DFT results

PBEsol gives a neutral zirconium vacancy defect (Vac_Zr) in ZrTiCu2Si4 (P4mm) (relative to the pure elements, supercell of 32 atoms) an E_f of 4.6 eV.
HSE06 gives a neutral rubidium vacancy defect (Vac_Rb) in CsRb2Ag3Bi2 (R-3m) (relative to the pure elements, supercell of 32 atoms) (remark: doubtful: it includes the strain energy of another functional's geometry) an E_f of 2.1 eV.
PBEsol predicts that a neutral aluminum vacancy defect (Vac_Al) (site 1 of 6) in TiNbW2Al12 (Pmmm) (relative to the pure elements, supercell of 32 atoms) has an E_f of 1.0 eV.
r2SCAN gives a neutral hydrogen interstitial (H_i) in AgTl2AsSe4 (P1) (relative to the pure elements, supercell of 32 atoms) (remark: doubtful: it includes the strain energy of another functional's geometry) an E_f of 1.2 eV.
PET-OMat-S+D3(BJ) (machine-learned potential) predicts that a neutral Sn vacancy in Zn2SnSiN4 (I-4) (40-atom cell, from the pure elements) has an E_f of 7.4 eV.
MACE-MPA-0 (machine-learned potential) predicts that a neutral manganese antisite on the iron site (Mn_Fe) in Mn3Fe3Ge2 (P-6m2) (relative to the pure elements, supercell of 24 atoms) has an E_f of -0.1 eV.
PET-MAD-S 1.6 (machine-learned potential) gives a neutral iridium vacancy defect (Vac_Ir) in IrIn3 (Cmcm) (supercell size: 24 atoms, chemical potential limit: In-rich) an E_f of 0.1 eV.
SevenNet-l3i5 (machine-learned potential) predicts that a neutral O vacancy (site 1 of 3) in AgInSe2O8 (C2/m) (36-atom cell, from the pure elements) has an E_f of 0.7 eV.
MACE-MPA-0 (machine-learned potential) gives a neutral indium antisite on the yttrium site (In_Y) in Y3In3ZrTe8 (R-3m) (relative to the pure elements, supercell of 30 atoms) an E_f of 3.1 eV.
PET-OMat-S (machine-learned potential) predicts that a neutral carbon vacancy defect (Vac_C) (next to 6 Nb) in Nb5WC2N4 (P3m1) (relative to the pure elements, supercell of 48 atoms) has an E_f of 2.1 eV.
r2SCAN gives a neutral V vacancy (site 4 of 4) in V15Ru (Pm-3m) (32-atom cell, Ru-rich) an E_f of 2.7 eV.
PET-OMAD-S (machine-learned potential) predicts that a neutral selenium vacancy defect (Vac_Se) (site 2 of 4) in Hf2TaSe4Te2 (P3m1) (relative to the pure elements, supercell of 36 atoms) (remark: doubtful: it includes the strain energy of another functional's geometry) has an E_f of 3.7 eV.
MACE-MPA-0 (machine-learned potential) gives a neutral barium vacancy defect (Vac_Ba) (site 2 of 2) in Ba6Pt2PdAu (R3) (relative to the pure elements, supercell of 30 atoms) an E_f of 2.3 eV.
r2SCAN+D3(BJ) gives a neutral selenium antisite on the platinum site (Se_Pt) (next to 6 Se) in SnPt2SSe5 (P3m1) (relative to the pure elements, supercell of 36 atoms) an E_f of 2.0 eV.
LDA gives a neutral titanium vacancy defect (Vac_Ti) (next to 3 C, 2 N and 1 O) in Ti8C4N3O (R-3m) (relative to the pure elements, supercell of 32 atoms) (remark: doubtful: it includes the strain energy of another functional's geometry) an E_f of 6.0 eV.
PBEsol gives a neutral phosphorus antisite on the indium site (P_In) (next to 4 As) in In2Al5P2As5 (Cm) (relative to the pure elements, supercell of 42 atoms) an E_f of 1.8 eV.